First-principles data

Within r²SCAN+rVV10, NiMo2NbB3 [Cmcm] is found to have an intraband plasma frequency maximised over crystal directions of 2.43 eV and an anisotropy ratio of the plasma frequency (max/min) of 1.14.